DFT results

Crystal & Symmetry & Case & Functional & Remark & Result \\
\hline
tetragonal Ru$_{6}$CoAg & P4/mmm & neutral vacant cobalt site ($\mathrm{Va_{Co}}$), 32-atom cell & BEEF-vdW & - & density of states within about 0.4 eV of the Fermi level 1.500 states/eV per atom \\
Pd5AuAl6 & P2/m & neutral Al vacancy (next to 6 Al, 2 Au and 6 Pd), 24-atom cell & SCAN & - & density of states within about 0.4 eV of the Fermi level 0.313 states/eV per atom \\
Au2CuIn & I-4m2 & - & r²SCAN+SOC & - & density of states within about 0.4 eV of the Fermi level 0.283 states/eV per atom \\
tetragonal Y$_{3}$Cu$_{2}$Al & P4/mmm & neutral vacant aluminum site ($\mathrm{Va_{Al}}$), 24-atom cell & LDA & - & density of states within about 0.4 eV of the Fermi level 0.854 states/eV per atom \\
orthorhombic Ca$_{2}$MgCoS$_{4}$ & Pmm2 & - & PBEsol & - & density of states within about 0.4 eV of the Fermi level 0.474 states/eV per atom; spin polarisation near the Fermi level -43.55 %; largest spin moment on one atom 0.838 μB; energy of mixing from CaMgS2 and CaCoS2 in the Pmmn structure 97.42 meV/atom \\
tetragonal Cs$_{4}$O$_{5}$At & I4 & nitrogen-for-oxygen substitution ($\mathrm{N_{O}}$) (site 2 of 2), 1 in 15 & HSE06 & - & density of states within about 0.4 eV of the Fermi level 0.183 states/eV per atom \\
Zr3TaN2 & Cmcm & - & r2SCAN & - & density of states within about 0.4 eV of the Fermi level 0.407 states/eV per atom \\
tetragonal Sr$_{2}$Zn$_{5}$Sn$_{3}$ & P4mm & neutral tin-on-zinc antisite ($\mathrm{Sn_{Zn}}$) (next to 2 Sn and 2 Zn), 30-atom cell & PBEsol & - & density of states within about 0.4 eV of the Fermi level 0.267 states/eV per atom \\
tetragonal Ca$_{4}$MgAg & P4/mmm & indium-for-magnesium substitution ($\mathrm{In_{Mg}}$), 25% In & GAM & - & density of states within about 0.4 eV of the Fermi level 0.850 states/eV per atom \\
monoclinic Zn$_{2}$SnAs$_{3}$ & Cc & - & r2SCAN & - & density of states within about 0.4 eV of the Fermi level 0.381 states/eV per atom \\
hexagonal LuNiIn & P$\bar{6}$2m & - & r2SCAN & - & density of states within about 0.4 eV of the Fermi level 0.624 states/eV per atom \\
tetragonal Ca$_{2}$Pt$_{4}$GaSi$_{3}$ & P$\bar{4}$m2 & neutral vacant silicon site ($\mathrm{Va_{Si}}$) (4-fold site), 40-atom cell & N12 & - & density of states within about 0.4 eV of the Fermi level 0.509 states/eV per atom \\
orthorhombic InB$_{4}$P$_{5}$ & Imm2 & - & PBEsol & doubtful: it relaxed to a cell whose proportions differ from the given one's by over 8% & density of states within about 0.4 eV of the Fermi level 0.112 states/eV per atom \\
rhombohedral MgSnIn$_{4}$S$_{8}$ & R3m & neutral vacant sulfur site ($\mathrm{Va_{S}}$) (next to 4 In), 28-atom cell & HSE06 & doubtful: the average over energy may be far from the value at the Fermi level itself, and can even change the other way & density of states within about 0.4 eV of the Fermi level 0.120 states/eV per atom \\
trigonal Ti$_{5}$Mo$_{3}$Al$_{4}$N$_{4}$ & P3m1 & cadmium-for-aluminum substitution ($\mathrm{Cd_{Al}}$) (site 1 of 4), 25% Cd & r2SCAN & - & density of states within about 0.4 eV of the Fermi level 0.572 states/eV per atom \\
orthorhombic Y$_{3}$Ir & Pnma & - & TM & - & density of states within about 0.4 eV of the Fermi level 1.053 states/eV per atom \\